Simulation summary

Fe2PdNi5 (space group Pbam)
functional: MACE-MPA-0 (machine-learned potential)
remark: without LO-TO splitting
highest phonon wavenumber at q = 0 (without LO–TO splitting): 260 cm-1

Sr2TaNbN2O4 (space group I4)
functional: HSE12s
calculated energy band gap: 2.98 eV

Cu2HgSiSeS2Te (space group Cm), uniaxially strained by +1% along [001]
functional: HSE06
mean atomic volume: 22.5 A^3/atom

K2NiPbO4 (space group P2/m), spins alternating (010) planes
functional: r²SCAN
theoretical density: 6.069 g cm⁻³
mean nearest-neighbor separation: 2.264 Å

cyanogen (space group Pbca), (001) biaxial strain, ε = +1%
functional: rev-vdW-DF2
strain-induced change in total energy: -0.119 meV/atom
mean in-plane normal stress in the tension-positive convention: 0.099 GPa

Nb2Pt5Al (space group Pmmm)
functional: MS-B86bl
density of states within about 0.2 eV of the Fermi energy: 0.950 states/eV per atom

YTaN2O (space group Pmc21), P = 10 GPa
functional: HSE06
lattice constant a: 3.907 Å
b-axis lattice constant: 5.583 Å
c-axis length: 5.450 Å
theoretical density: 8.768 g cm⁻³
mean nearest-neighbor separation: 2.036 Å
minimum distance from N to its nearest neighbors: 1.910 Å

NiSe2 (space group P63mc)
functional: rVV10
density of states within about 0.2 eV of the Fermi energy: 0.495 states/eV per atom
shear modulus (VRH average): 16.57 GPa
isotropic Young's modulus in the Voigt–Reuss–Hill (VRH) scheme: 45.20 GPa
elastic stiffness c11: 131.8 GPa
elastic stiffness c12: 53.91 GPa
elastic stiffness c13: 29.78 GPa

HfVPt2S8 (space group P2/m)
functional: rev-vdW-DF2
theoretical density: 6.279 g cm⁻³
mean nearest-neighbor separation: 2.419 Å
lattice constant a: 7.972 Å
b-axis lattice constant: 3.524 Å
c-axis length: 8.259 Å
lattice parameter β (conventional cell): 93.27 degrees

Fe2Ni9Sn (space group P4/mmm)
functional: HSE06
density of states within about 0.4 eV of the Fermi energy: 0.263 states/eV per atom
DOS spin polarization near E_F: -2.68 %
largest atomic spin magnetic moment: 3.524 μ_B

ScNiGa (space group P-62m), uniaxially strained by +1.5% along [1-100]
functional: PBEsol
remark: doubtful
density of states within about 0.2 eV of the Fermi energy: 0.744 states/eV per atom
strain-induced change in total energy: 1.328 meV/atom

WSnPtS6 (space group P3m1), with the lattice vectors of VSnPtS6
functional: r2SCAN+rVV10
mean nearest-neighbor separation: 2.460 Å
mean bond length between the W site and its 6 nearest neighbours: 2.465 Å

In2GaAlSb2As2 (space group Cm), uniaxially strained by -1.6% along [001]
functional: r²SCAN
mean atomic volume: 28.4 A^3/atom

NaBa4Ta3O12 (space group Im-3m)
functional: PBEsol
ΔE_f: -2.98 eV per atom

AsGaO2S (space group P4mm)
functional: MACE-MPA-0 (machine-learned potential)
ΔE_f: -1.05 eV per atom

Mg4SiGe3P2As6 (space group P1), uniaxially strained by -0.75% along [001]
functional: r²SCAN
mean atomic volume: 23.6 A^3/atom